{"compound": "(11-20)-oriented GaCuTi4N2 surface", "space_group": "P-6m2", "system": "7.4 Å thick layer", "method": "PBEsol", "electronic density of states near the Fermi level (within about 0.2 eV) [states/eV per atom]": 0.654}
{"compound": "Al4La3Ge2", "space_group": "C2/m", "method": "v2-sregTM", "electronic density of states near the Fermi level (within about 0.2 eV) [states/eV per atom]": 0.358}
{"compound": "(110)-oriented AuPd2Ca3 surface", "space_group": "P4/mmm", "system": "9.9 Å thick layer", "method": "r²SCAN+SOC", "remark": "doubtful", "electronic density of states near the Fermi level (within about 0.2 eV) [states/eV per atom]": 0.316}
{"compound": "Sr5MgIn4", "system": "(110) film, about 9 Å thick", "method": "MS1", "electronic density of states near the Fermi level (within about 0.2 eV) [states/eV per atom]": 0.800}
{"compound": "(100)-oriented Al2Sc2La surface", "space_group": "P4/mbm", "system": "12.8 Å thick layer", "method": "GAM", "electronic density of states near the Fermi level (within about 0.2 eV) [states/eV per atom]": 1.226}
{"compound": "Ta4WSe10", "space_group": "Cm", "system": "sheet, 2 layers", "method": "rVV10", "electronic density of states near the Fermi level (within about 0.2 eV) [states/eV per atom]": 0.550}
{"compound": "PdSe", "system": "(11-20) film, about 11 Å thick", "method": "r2SCAN", "electronic density of states near the Fermi level (within about 0.2 eV) [states/eV per atom]": 0.443}
{"compound": "(10-11)-oriented Co7Ta6 surface", "space_group": "R-3m", "system": "8.2 Å thick layer", "method": "HSE06", "electronic density of states near the Fermi level (within about 0.2 eV) [states/eV per atom]": 0.663}